{"compound": "gas-phase dissociative ionization e⁻ + AsH2(tBu) → AsH(tBu) + H⁺ + 2 e⁻", "method": "PBE0-D3(BJ)//ωB97X-D3(BJ)", "remark": "not checked against measurements", "thermochemical threshold energy at 0 K [eV]": 16.65}
{"compound": "the gas-phase dissociative electron attachment e⁻ + MeOCH2CH2OMe → CH3OCH2CH2 + OCH3⁻", "system": "parent molecule: 1,2-dimethoxyethane", "method": "PBE0-D3(BJ)//ωB97X-D3(BJ)", "remark": "not checked against measurements", "thermochemical threshold energy at 0 K [eV]": 1.99}
{"compound": "gas-phase negative ion formation via e⁻ + ReOCl₃ → ReCl₃⁻ + O", "method": "CCSD(T)//ωB97X-D3(BJ)", "remark": "not checked against measurements; a large triples correction; a ground state's spin is unsure", "thermochemical threshold energy at 0 K [eV]": 3.75}
{"compound": "the gas-phase dissociative ionization e⁻ + HfCl4(OH2) → HfCl4⁺ + H2O + 2 e⁻", "method": "PBE0-D3(BJ)//ωB97X-D3(BJ)", "remark": "not checked against measurements", "thermochemical threshold energy at 0 K [eV]": 11.82}
{"compound": "electron attachment to an isolated HfCl₃(OCH₂CF₃) molecule with dissociation into neutral HfCl₃ and the OCH₂CF₃⁻ anion", "method": "r2SCAN-D4//ωB97X-D3(BJ)", "remark": "not checked against measurements", "thermochemical threshold energy at 0 K [eV]": 2.84}
{"compound": "V⁺ + NH₂⁻ ion-pair channel in electron collisions with gas-phase V(NH₂)", "method": "CCSD(T)//ωB97X-D3(BJ)", "remark": "not checked against measurements", "thermochemical threshold energy at 0 K [eV]": 9.50}
{"compound": "gas-phase dissociative electron attachment e⁻ + ZnEt(OEt) → ZnEt + OEt⁻", "method": "PBE0-D3(BJ)//ωB97X-D3(BJ)", "remark": "not checked against measurements", "thermochemical threshold energy at 0 K [eV]": 1.98}
{"compound": "gas-phase ion-pair formation e⁻ + SiMeI → SiMe⁺ + I⁻ + e⁻", "method": "CCSD(T)//ωB97X-D3(BJ)", "remark": "not checked against measurements", "thermochemical threshold energy at 0 K [eV]": 7.09}
{"compound": "gas-phase dissociative electron attachment e⁻ + HfH(NMe2)3 → Hf(NMe2)3 + H⁻", "method": "PBE0-D3(BJ)//ωB97X-D3(BJ)", "remark": "not checked against measurements", "thermochemical threshold energy at 0 K [eV]": 2.82}
{"compound": "the gas-phase dissociative electron attachment e⁻ + PH2F → PH2 + F⁻", "method": "PBE0-D3(BJ)//ωB97X-D3(BJ)", "remark": "not checked against measurements", "thermochemical threshold energy at 0 K [eV]": 1.36}
{"compound": "gas-phase dissociative electron attachment e⁻ + Hf(NMe2)3 → Hf(NMe2)2 + NMe2⁻", "method": "r2SCAN-D4//ωB97X-D3(BJ)", "remark": "not checked against measurements", "thermochemical threshold energy at 0 K [eV]": 3.52}
{"compound": "gas-phase ion-pair formation e⁻ + WMe4 → WMe3⁺ + CH3⁻ + e⁻", "method": "r2SCAN-D4//ωB97X-D3(BJ)", "remark": "not checked against measurements; a ground state's spin is unsure", "thermochemical threshold energy at 0 K [eV]": 9.84}